First-principles data

| Compound | Symmetry | System | Method | Remark | Energy of substitution [eV] |
|---|---|---|---|---|---|
| ordered Ga$_{0.8}$Al$_{0.2}$As$_{0.4}$Sb$_{0.6}$ | Cm, #8 | Si$_{Sb}$ defect (site 3 of 3), 1 out of 9 | DFT (LDA) | doubtful: it includes the strain energy of another functional's geometry | 0.7 |
| ordered Sn$_{0.25}$Si$_{1.25}$Ge$_{0.5}$C | Pmm2, #25 | B$_{C}$ defect (site 1 of 4), 1 out of 16 | MACE-MPA-0 (machine-learned potential) | doubtful: it relaxed to a cell whose proportions differ from the given one's by over 8% | 0.4 |
| Sr2FeAuO6 | R-3 | La substituting for Sr, 1 in 6 | optPBE-vdW | not the ground state; doubtful: it includes the strain energy of another functional's geometry | -3.0 |
| titanium disulfide | I4$_1$/amd, #141 | Mo$_{Ti}$ defect, 1 out of 8 | DFT (LDA) | doubtful: it includes the strain energy of another functional's geometry | 2.2 |
| cubic pyrochlore calcium pyroniobate | - | Y$_{Ca}$ defect, 1 out of 8 | MACE-MPA-0 (machine-learned potential) | - | -1.4 |
| Mg$_2$YSi$_2$ | P2/m, #10 | Sn$_{Si}$ defect, 1 out of 12 | mBEEF | doubtful: it includes the strain energy of another functional's geometry | 0.5 |
| Mg$_5$Si$_3$ | Fmmm, #69 | Ge$_{Si}$ defect (5-fold site), 1 out of 12 | PET-MAD-S 1.6 (machine-learned potential) | - | -0.2 |
| TiSn3S8 | P-3m1 | N substituting for S (site 3 of 4), 1 in 24 | HSE06+D3(BJ) | doubtful: it includes the strain energy of another functional's geometry | 3.0 |
| Ir$_2$Pt | I4/mmm, #139 | Pd$_{Pt}$ defect, 1 out of 9 | DFT-HSE06 | doubtful: it includes the strain energy of another functional's geometry | 0.2 |
| ZrSnS4 | - | Bi substituting for Sn in a sheet, 1 in 6 | DFT-r2SCAN | - | 1.1 |
| Mg$_5$ZnO$_6$ | R32, #155 | In$_{Zn}$ defect, 1 out of 4 | DFT-r2SCAN | - | 2.2 |
| kesterite-type CZTS | - | Cd$_{Sn}$ defect, 1 out of 4 | PET-MAD-S 1.6 (machine-learned potential) | - | 0.3 |